First-principles data

crystal & system & method & remark & result \\
\hline
O solute at the Σ13 (431)/[$\bar{1}$11] symmetrical tilt grain boundary of bcc Mo & one solute atom per 1.01 nm² & DFT-PBEsol & only its sign in r2SCAN was checked against measurements & solute-induced change in the work of separation per solute atom in the Rice-Wang model, solute staying where cleavage leaves it (negative = embrittling) -1.81 eV \\
Ni-site Cu at the (101) twin boundary in NiSi (MnP structure type) & one solute atom per 1.01 nm² & RPBE & not checked against measurements; the fracture surfaces are metastable & change in ideal work of separation per segregant atom, Rice-Wang thermodynamic model, segregant at its most favourable site on either fracture surface (negative if embrittling) -0.46 eV \\
Si substituting for Al at the coincidence interface of NiAl(110) with Ta-terminated WC-type TaN(0001) & one solute atom per 1.51 nm², matched at 13:20 surface cells, rotated by 16.1°, TaN strained by 1.5% and -0.6% & RPBE & the same calculation in r2SCAN missed its lab check; an idealized interface, with no sites tried inside the TaN; the conductor would break within itself first & Rice-Wang strengthening energy per solute atom (positive = strengthening, negative = embrittling), solute remaining on the TaN surface 1.83 eV \\
Mo at the Σ7 (21-30)[0001] symmetric tilt grain boundary in hcp Ru & one solute atom per 0.61 nm² & DFT-r2SCAN & only its sign was checked against measurements; the host has moments that may be an artifact & solute-induced change in the work of separation per solute atom in the Rice-Wang model, solute staying where cleavage leaves it (negative = embrittling) 0.32 eV; areal change in separation energy caused by the solute, with no solute rearrangement to other sites on the fracture surface 0.08 J/m^2 \\
Si solute at the Σ3 (111)[1$\bar{1}$0] STGB in fcc Rh & one solute atom per 0.75 nm² & DFT-PBEsol & only its sign in r2SCAN was checked against measurements & change in ideal work of separation per segregant atom, Rice-Wang thermodynamic model, segregant at its most favourable site on either fracture surface (negative if embrittling) -0.51 eV \\
interfacial F at coincident Rh(111)/w-AlN(000$\bar{1}$) (N-terminated) & one solute atom per 0.75 nm², matched at 4:3 surface cells, rotated by 30°, AlN strained by -0.1% and -0.1% & RPBE & the same calculation in r2SCAN missed its lab check; an idealized interface, with no sites tried inside the AlN; a lower, rearranged form isn't counted; a lower, rearranged form on a fracture surface isn't counted; includes a transfer of charge that parted faces wouldn't have & Rice-Wang strengthening energy per solute atom (positive = strengthening, negative = embrittling), solute remaining on the AlN surface -1.96 eV \\
titanium impurity at the asymmetric Σ9 CSL boundary on (111)/($\bar{1}$$\bar{1}$5), tilted about [1$\bar{1}$0], in fcc Cu & one solute atom per 1.00 nm² & RPBE & only its sign in r2SCAN was checked against measurements & change in ideal work of separation per segregant atom, Rice-Wang thermodynamic model, segregant at its most favourable site on either fracture surface (negative if embrittling) 0.11 eV \\
interstitial C at the (011) twin boundary in C54 TiSi2 & one solute atom per 1.13 nm², with a the shortest axis and c the longest & DFT-PBEsol & not checked against measurements; the fracture surfaces are metastable & solute-induced change in the work of separation per solute atom in the Rice-Wang model, solute staying where cleavage leaves it (negative = embrittling) -1.50 eV \\
B substituting for Si at the coincidence interface of tetragonal MoSi2(110) with β-Si3N4(0001) & one solute atom per 0.53 nm², matched at 3:1 surface cells, rotated by 29.9°, Si3N4 strained by 3.1% and 2.8% & DFT-r2SCAN & this method missed its lab check; an idealized interface, with no sites tried inside the Si3N4; may not be fully relaxed; the fracture surfaces are metastable; includes a transfer of charge that parted faces wouldn't have & Rice-Wang strengthening energy per solute atom (positive = strengthening, negative = embrittling), solute remaining on the Si$_3$N$_4$ surface 1.34 eV; W$_{sep}$(segregated) − W$_{sep}$(clean) per unit area, solute on the Si$_3$N$_4$ fracture surface 0.40 J/m^2 \\
interstitial H at the Σ5 (310)[001] symmetric tilt grain boundary in fluorite CoSi2 & one solute atom per 0.89 nm² & DFT-PBEsol & not checked against measurements; the fracture surfaces are metastable & solute-induced change in the work of separation per solute atom in the Rice-Wang model, solute staying where cleavage leaves it (negative = embrittling) -0.54 eV \\
interstitial C atom at the coincidence interface formed by the RuAl(110) and Ti(0001) surfaces & one solute atom per 1.26 nm², matched at 10:18 surface cells, rotated by 5.3°, Ti strained by -2.2% and -4.2% & RPBE & the same calculation in r2SCAN missed its lab check; an idealized interface, with no sites tried inside the Ti; a lower, rearranged form isn't counted; the conductor would break within itself first & Rice-Wang strengthening energy per solute atom (positive = strengthening, negative = embrittling), solute remaining on the RuAl surface 0.45 eV \\
In segregated to the coincidence interface between Mo(001) and TiN(001) & one solute atom per 0.79 nm², matched at 8:9 surface cells, rotated by 45°, TiN strained by -0.7% and -0.7% & RPBE & the same calculation in r2SCAN missed its lab check; an idealized interface, with no sites tried inside the TiN & Rice-Wang strengthening energy per solute atom (positive = strengthening, negative = embrittling), solute remaining on the TiN surface 0.92 eV \\
substitutional Sn on Si sites at the (112)[1$\bar{1}$0] symmetric tilt grain boundary of C11b-MoSi$_2$ & one solute atom per 0.82 nm² & DFT-PBEsol & not checked against measurements & change in ideal work of separation per segregant atom, Rice-Wang thermodynamic model, segregant at its most favourable site on either fracture surface (negative if embrittling) -1.23 eV \\
interstitial B atom at the coincidence interface formed by the Al$_3$Sc(111) and Ti(0001) surfaces & one solute atom per 0.87 nm², matched at 1:4 surface cells, rotated by 0°, Ti strained by -1.6% and -1.6% & DFT-PBEsol & the same calculation in r2SCAN missed its lab check; an idealized interface, with no sites tried inside the Ti; a lower, rearranged form isn't counted; the conductor would break within itself first & Rice-Wang strengthening energy per solute atom (positive = strengthening, negative = embrittling), solute remaining on the Ti surface -0.74 eV \\
Cl substituting for Si at the coincidence interface of C54 TiSi2(001) with Si-terminated 3C-SiC(111) & one solute atom per 0.59 nm², matched at 3:7 surface cells, rotated by 10.7°, SiC strained by 1.6% and 1%, with a the shortest axis and c the longest & RPBE & the same calculation in r2SCAN missed its lab check; an idealized interface, with no sites tried inside the SiC & Rice-Wang strengthening energy per solute atom (positive = strengthening, negative = embrittling), solute remaining on the TiSi$_2$ surface -2.30 eV \\
Co substituting for Ni at the Σ3 (111)[1-10] symmetric tilt grain boundary in CsCl-type NiAl & one solute atom per 0.57 nm² & DFT-r2SCAN & not checked against measurements & change in ideal work of separation per segregant atom, Rice-Wang thermodynamic model, segregant at its most favourable site on either fracture surface (negative if embrittling) -0.06 eV; ΔW$_{sep}$ (solute at its lowest-energy fracture-surface site) -0.02 J/m^2; surface binding energy of the solute with respect to a substitutional site in bulk NiAl, most stable site on either fracture surface, negative for binding -0.11 eV \\